Within HSE06@PBE, a neutral O interstitial in M'-type TaLuO$_4$ (24-atom cell) is found to have a calculated largest gap near E$_F$ of 5.942 eV and a calculated energy gap between occupied and unoccupied states of 5.942 eV. A neutral In vacancy defect (site 3 of 3) in orthorhombic In$_3$Sc$_2$YN$_6$ (Pmm2) (24-atom cell) was studied in r2SCAN meta-GGA (remark: doubtful: the moment doesn't fit the electron count, so bands are partly filled on this k-mesh), where its calculated largest gap near E$_F$ equals 1.389 eV and its calculated energy gap between occupied and unoccupied states equals 0.000 eV.